Formula & Symmetry & Case & Functional & Remark & Result \\
\hline
ullmannite-type PdSbSe & - & Br atom occupying a Se lattice site (BrSe), 1 in every 8 substituted & r²SCAN & - & mean density of states in a window of roughly ±0.4 eV centred on E_F 0.349 states/eV per atom \\
AsGaInP & Pmm2, orthorhombic & neutral P monovacancy (VP) (next to 4 Ga), 24-atom host supercell & revPBE & - & calculated energy of the lowest unoccupied state relative to the highest occupied state 0.000 eV \\
MnNbP & Pnma, orthorhombic & (0 1 0)-oriented surface, 7.2 Å slab & GGA-PBE & - & mean NN distance 2.394 Å; slab thickness d between the centres of the outermost atoms 5.586 Å; shortest interatomic distance 2.275 Å \\
SrPd2Ge2 & I4/mmm & (100) surface, 4.4 Å film & optB88-vdW & - & mean density of states in a window of roughly ±0.2 eV centred on E_F 0.712 states/eV per atom \\
As2CsFe2 & I4/mmm, tetragonal & - & GGA-PBEsol & - & magnetization M 0.32 μB per atom \\
BiInSe3 & R3m, rhombohedral & ultrathin sheet, 3L & HSE06@PBE & doubtful & electron affinity (EA) 4.37 eV \\
Co3Ru2Si5 & P4/mmm, tetragonal & - & GGA-PBEsol & - & length of lattice vector a 2.865 Å; unit-cell parameter c 13.65 Å; density 7.697 g/cm³; mean NN distance 2.424 Å; shortest interatomic distance 2.403 Å \\
C3Ga3Sc & P-6m2, hexagonal & - & r²SCAN & - & mean atomic volume 13.9 Å^3/atom \\
LaP2Ru2 & I4/mmm, tetragonal & Ag atom occupying a Ru lattice site (AgRu), 25% Ag-doped & r²SCAN & - & length of lattice vector a 4.012 Å; unit-cell parameter c 11.43 Å; mean dopant-site bond length (CN = 4) 2.468 Å; volumetric strain based on volume per atom 3.609 % \\
ordered Hf0.5Zr0.5C & R-3m, rhombohedral & (10-10)-oriented surface, 5.7 Å slab & GGA-PBE & doubtful: it includes the strain energy of another functional's geometry & surface energy γ 3.77 J m⁻² \\
B2 AlFe & - & Zn atom occupying an Al lattice site (ZnAl), 1 in every 16 substituted & GGA-PBE & - & mean density of states in a window of roughly ±0.4 eV centred on E_F 1.080 states/eV per atom; spin polarization around the Fermi energy -58.82 %; total spin moment per cell 11.63 μ_B; maximum atom-resolved spin moment 1.199 μ_B \\
MnP-type GeNi & - & (0 1 0)-oriented surface, 6.8 Å slab & LDA & - & vacuum work function 4.88 eV \\